{"formula": "NbRu2", "sg": "Fd-3m", "xc": "MACE-MPA-0 (machine-learned potential)", "longitudinal sound velocity v_l (polycrystalline) [km/s]": 5.120, "v_t (polycrystal) [km/s]": 2.058, "Θ_D (elastic) [K]": 278.0}
{"formula": "Al2AsSb", "sg": "P3m1", "case": "+1% biaxial strain in the (0001) plane", "xc": "PBE0", "calculated bandgap [eV]": 1.48}
{"formula": "ordered In0.2Ga0.8P0.4As0.6", "sg": "I-4m2", "xc": "r²SCAN", "elastic constant C33 [GPa]": 118.1, "elastic constant C44 [GPa]": 59.06, "Poisson's ratio (Voigt–Reuss–Hill average)": 0.243, "empirically estimated Vickers hardness [GPa]": 6.989, "longitudinal sound velocity v_l (polycrystalline) [km/s]": 5.243, "v_t (polycrystal) [km/s]": 3.056}
{"formula": "BaLiCuSi", "sg": "R3m", "xc": "PET-MAD-S 1.6 (machine-learned potential)", "remark": "without LO-TO splitting", "top zone-centre optical mode [cm⁻¹]": 432}
{"formula": "ScMo5", "sg": "C2/m", "case": "biaxially strained by +0.75% in the (001) plane", "xc": "r²SCAN", "first-shell Mo bond distance (max.) [Å]": 3.363, "perpendicular strain ε_⊥ along the (001) normal [%]": -0.549}
{"formula": "Zr2SnS2Se4", "sg": "P3m1", "case": "uniaxial strain ∥ [11-20]: +1.2%", "xc": "r²SCAN+D3(BJ)", "calculated direct band gap [eV]": 1.117}
{"formula": "CsAgC2", "sg": "P42/mmc", "xc": "PBEsol+D3(BJ)", "remark": "doubtful: it relaxed to a cell whose proportions differ from the given one's by over 8%", "formation energy from the elements [eV atom⁻¹]": 0.54}
{"formula": "SrSbS2Cl", "sg": "C2/m", "xc": "r²SCAN+SOC", "reciprocal of the direction-averaged inverse hole effective mass [m_0]": 2.372}